Computed values

compound & case & theory & remark & shortest Ti–O bond length [Å] & Ti-O bond length (max) [Å] & shortest Ti(surface)–F(adsorbate) bond length [Å] & length of the longest titanium–fluorine bond to the adsorbed species [Å] & distance from surface Ti to the bonded N atom of the adsorbate [Å] \\
\hline
TiN(111) with a complete O monolayer at the would-be N positions and 1/3 ML of H bound to O & surface Ti atom (bonded to 3 O, and to 2 F and N of the adsorbate; 0.9 Å above the adsorbate-free surface's top heavy atom) beside reacted NF3 (split into F2N (on Ti) and F (on Ti)), adsorbed at an areal density of 1.08/nm² & r2SCAN+rVV10 & an idealized termination; other products may be lower & 1.83 & 2.16 & 1.81 & 2.20 & 2.12 \\